Computed values

At the dielectric-dependent range-separated hybrid r²SCAN level, Nb on Ti's site in free-standing monolayer TiS3 (remark: a charge is only barely stable) shows an equilibrium charge state at midgap of 0.00 e, a q_max (stable charge states) of 1 e and a minimum stable defect charge q_min of -1 e.
According to HSE06 (partly with r²SCAN force constants) + T-matrix and Boltzmann transport, Cl on C's site in C (space group Fd-3m) (charge -1, 2 unpaired electrons, no free-carrier scattering, 1e20 defects/cm³) (remark: the same calculation in r2SCAN missed its lab check on dopants that give free carriers; leaves out scattering by the defect's spin or reorientation; from a small supercell, whose images affect the defect strongly) has a ⟨τ_ph-def⁻¹⟩ at 4 THz of 0.70 ns⁻¹, a ⟨τ_ph-def⁻¹⟩ at 6 THz of 5.7 ns⁻¹, a ⟨τ_ph-def⁻¹⟩ at 8 THz of 75 ns⁻¹, a ⟨τ_ph-def⁻¹⟩ at 12 THz of 170 ns⁻¹, a ⟨τ_ph-def⁻¹⟩ at 16 THz of 140 ns⁻¹ and a ⟨τ_ph-def⁻¹⟩ at 24 THz of 150 ns⁻¹.
According to r²SCAN+rVV10, a surface Ti atom (bonded to 5 N, and to Cl of the adsorbate; 0.1 Å below the adsorbate-free surface's top heavy atom; one of 3 alike) beside intact adsorbed BCl3 on bare TiN (100) substrate (θ = 0.86 nm⁻²) has a smallest bond length d(Ti–N) of 2.02 Å, a maximum Ti–N bond length of 2.24 Å and a Ti–Cl bond length to the adsorbate of 2.73 Å.
According to HSE06 on r²SCAN+rVV10 geometries, tetragonal (P42/nmc) Hf0.5Zr0.5O2 co-doped with 12.5 at.% Al and 12.5 at.% Ta (cation basis) (cell and ions relaxed to zero stress, single Hf12Zr12Al4Ta4O64 SQS cell) (remark: the same calculation in r2SCAN+rVV10 missed its lab check; the tetragonal cell is distorted, and is tetragonal only on average) has an energy above the polar orthorhombic phase (Pca2_1) of -8.4 meV per formula unit.
At the r²SCAN+rVV10 level, the band of the antisymmetric Hf-O stretch of O bonded to three Hf (mixed with the skeletal bend at Hf bonded to seven O; one mode per cell) at the reacting site after the step O-H* + HfI4 → O-HfI3* + HI on hydroxylated m-HfO2(-111) surface (OH coverage: 2.3 nm⁻² terminal, 2.3 nm⁻² bridging) (1.3 nm² per periodic cell) (remark: not checked against measurements; the product may have lower forms) shows an infrared intensity per cell for polarization perpendicular to the surface of 160 km/mol.
At the RPBE on r²SCAN+rVV10 geometries level, W single atom + 2 V_Se2 (adjacent columns) in free-standing 1H-WSe2 monolayer (remark: not checked against measurements; leaving the opening costs more) shows an activation energy for penetration of the sheet from the site where it lands of 1.25 eV.
According to HSE06-D3//r²SCAN+rVV10, AlMe3 adsorbed on bare rutile TiO2(110) (coverage 0.87 × 10¹⁴ cm⁻², molecular state) (remark: not checked against measurements; partly dissociated, with a bond stretched by over 18%; depends on the slab's thickness; counts from the monomer, though the vapour can be largely dimers; at best metastable, as a reacted form is lower in r2SCAN+rVV10) has an adsorption energy E_ads (negative = exothermic) of -1.73 eV.
According to HSE06 on r²SCAN geometries, an O atom (bonded to 1 In and 2 Zn; 2.90 Å from the defect) at interstitial H (charge -1; as H on metal; nearest metals Zn at 1.8 Å, In at 1.9 Å, Zn at 2.4 Å, In at 3.3 Å and Zn at 3.4 Å) in amorphous InGaZnO_x (In/Ga/Zn molar ratio 2/1/2) (remark: such values missed their lab check; a learned potential made the glass; usually not the lowest form at this charge) has a NQCC C_Q for ¹⁷O of -4.30 MHz.
At the DFT (r2SCAN) level, Cl substituting Al at the metastable Σ5 (310)[001] symmetrical tilt grain boundary of θ-CuAl2 (area per solute atom of 0.91 nm²) (remark: not checked against measurements; a lower structure may exist) shows a Rice-Wang ΔW_sep per solute, most favorable free-surface site on either side of the fracture (< 0 embrittling) of -1.46 eV, a change in work of separation per unit area (solute at its most stable site on either fracture surface) of -0.26 J/m2 and a solute segregation energy to the free surface of CuAl2, substitutional bulk reference, most favourable site on either fracture surface (negative favours segregation) of -3.33 eV.
According to DFT (r2SCAN), V_O with added H near the a-Al2O3/a-InGaZnO4 interface (6.6 Å from interface 2 on the amorphous InGaZnO4 side) (remark: one site in one model; a lower structure may be missing; the passivant doesn't stay bonded at the defect; includes a wider rearrangement of the stack; not checked against measurements) has a binding energy (positive if bound) relative to interstitial H 4.7 Å into the amorphous InGaZnO4, Fermi level at the VBM of amorphous InGaZnO4 of -0.34 eV, a binding energy (positive if bound) relative to interstitial H 4.7 Å into the amorphous InGaZnO4, Fermi level at mid-gap of amorphous InGaZnO4 of -0.34 eV and a H dissociation energy to interstitial H 4.7 Å into a-InGaZnO4, E_F at the CBM of a-InGaZnO4 of -0.34 eV.
According to r²SCAN+rVV10, the reaction MoO2Cl2 → MoO2Cl2* (in which the surface's O-Si bond parts) at a full inhibitor layer of aniline (bound by aniline → C6H6N* + H*; 1.4 per nm²), less one molecule per cell, on dried a-SiO2 substrate with strained Si exposed at the surface and free OH at 1.4 groups/nm² (in-plane cell area 1.45 nm²) (remark: an unconfirmed saddle; one patch of a glass that a learned potential made; the slab has a lower form) has a Bader charge of the reacting Si atom at the transition state of 3.31 e and a Bader charge of the reacting Mo atom at the transition state of 2.46 e.
At the PW6B95-D3(BJ)//ωB97X-D3(BJ) level, the protonolysis reaction Zn(CH3)2(g) + HI(g) → Zn(CH3)I(g) + CH4(g) shows a heat of reaction ΔH at 298 K of -180.6 kJ mol⁻¹.
According to B3LYP-D4/C-PCM with no outer waters, the aqueous species MoOF6²⁻ (seven-coordinate pentagonal bipyramid, singlet spin state) has a zero-point vibrational energy (ZPVE) of 40.2 kJ mol⁻¹ and a number of atoms coordinated to Mo of 7.
According to harmonic transition-state theory on optB88-vdW//rev-vdW-DF2, CHNH2(a) → NH2(a) + CH(a), RhAl(110), Al/Rh termination (remark: the same calculation in rev-vdW-DF2 missed its lab check on barriers) has a log10 of the forward rate coefficient in s⁻¹ at 200 °C of 3.5, a log10 of the forward rate coefficient in s⁻¹ at 300 °C of 5.1, a log10 of the forward rate coefficient in s⁻¹ at 400 °C of 6.3 and a log10 of the reverse reaction rate per site in s⁻¹ at unit coverages and 300 °C of 5.1.
At the transition-state theory on r²SCAN+rVV10 level, the reaction Mo(NMe2)4 → Mo(NMe2)3* + NMe2* (Mo(NMe2)4 = tetrakis(dimethylamido)molybdenum) on clean platinum (111) surface (1.07 nm² slab cell, gas phase at 10 Pa) (remark: this method missed its lab check on sticking probabilities; a higher saddle may lie on the way; crowded by its periodic images; its electronic state is in doubt; other bonds change too) shows a log10(A / s⁻¹) for the reaction from the adsorbed state at 250 °C of 13.0 and a log10(k/s⁻¹) from the adsorbed state at 250 °C of 7.2.
At the PBE0-D3(BJ)//ωB97X-D3(BJ) level, the gas-phase protolysis Pt(MeCp)(CH3)3 + HCl → Pt(CH3)3Cl + MeCpH (MeCpH: 1-methylcyclopentadiene) (remark: the same calculation in ωB97M-V missed its lab check on activation energies; a lower saddle may exist) shows a ΔH‡ (298 K, singlet path, vs. separated reactants) of 57.3 kJ mol⁻¹.
At the PBEsol + Landauer transport level, the fcc Cu(111) junction with an Cl areal density of 7.5 × 10¹⁸ m⁻² between the two Cu leads (bottom-to-top order, close-packed directions parallel, both leads aligned) (remark: the same calculation in r2SCAN missed its lab check on sharp joins of pure metals; an idealized interface) shows an area-specific resistance of 2.92 fΩ m², an average electron reflection coefficient of 76.5 % and a Landauer conductance per unit cross-sectional area of 0.2617 ×10¹⁵ S/m².
At the rev-vdW-DF2 level, CH3Cl/Mo(111) (remark: this method missed its lab check) shows an E_ads (negative if bound) of -0.60 eV and a formation energy relative to CH4(g), HCl(g) and H2(g) of 0.25 eV.
According to DFT (PBEsol), Ca/Ti co-substituted wurtzite AlN with cation-site fractions of 4.17% Ca and 4.17% Ti (cell and ions relaxed to zero stress, single Al44Ca2Ti2N48 SQS cell) (remark: the same calculation in r2SCAN+rVV10 missed its lab check) has a thickness-mode electromechanical coupling coefficient kt² of 9.0 %.
At the HSE06 (relaxed in HSE06) level, O_i defect in amorphous In-Ga-Zn oxide, cation ratio In:Ga:Zn = 1:1:4 (site relaxing to a peroxide at q = 0, d(O–Zn) = 2.00 Å and d(O–In) = 2.23 Å on the first O, d(O–Zn) = 1.97, 1.98 Å on the second) (remark: a learned potential made the glass; not checked against measurements, and a related check on crystals missed; one site in one model; includes a lasting rearrangement of the glass; a lower form of another sort isn't counted) shows an E_CBM - E(-1/0) of 0.73 eV, an E_CBM - E(-2/-1) of 1.31 eV, an E(-1/0) - E_VBM of 1.70 eV and an E(-2/-1) - E_VBM of 1.12 eV.
At the hybrid DFT (HSE06) level, polar orthorhombic (Pca21) Hf0.5Zr0.5O2 with Lu on 12.5% of the cation sites and compensating vacancies on 3.12% of the O sites (stress-free, one quasi-random Hf14Zr14Lu4O62 cell) (remark: not checked against measurements) shows a mean optical dielectric constant of 4.41.
At the RPBE + a Boltzmann size-effect model level, L21 Rh2CuSn (orientation-averaged, single crystal, diffuse surface scattering (p = 0)) (remark: not checked against measurements; its bulk resistivity comes from a calculation that missed its lab check) shows a resistivity of a 5 nm wide square wire at 295 K of 33.7 μΩ cm, a resistivity of a 10 nm wide square wire at 295 K of 19.9 μΩ cm, a resistivity of a 20 nm wide square wire at 295 K of 12.8 μΩ cm and a resistivity of a 50 nm wide square wire at 295 K of 8.29 μΩ cm.
At the transition-state theory on rev-vdW-DF2//r²SCAN+rVV10 level, the reaction SiHCl3(g) → SiHCl2* + Cl* (dissociative adsorption; SiHCl2 goes to the C atom and Cl to the Si atom) at two bonded surface atoms (bare Si and bare C) on otherwise H-passivated 4H-SiC(11-20) (in-plane supercell area 1.07 nm²) (remark: r2SCAN+rVV10 missed its lab check on barriers) shows a log₁₀ of the rate of crossing the barrier from the gas, per free site, in s⁻¹, at p = 1 Torr and T = 1100 °C of 2.2, a log₁₀ of the rate of crossing the barrier from the gas, per free site, in s⁻¹, at p = 1 Torr and T = 1350 °C of 2.1, a log₁₀ of the rate of crossing the barrier from the gas, per free site, in s⁻¹, at p = 1 Torr and T = 1600 °C of 2.0, a log10 of the rate constant in s⁻¹ from the adsorbed state at 1100 °C of 11.4 and a log10 of the rate constant in s⁻¹ from the adsorbed state at 1350 °C of 11.5.
According to r²SCAN+rVV10, MeSH adsorbed on bare Cu2O(111) (coverage 0.81 × 10¹⁴ cm⁻², molecular state) (remark: not checked against measurements) has an adsorption energy E_ads (negative = exothermic) of -1.56 eV.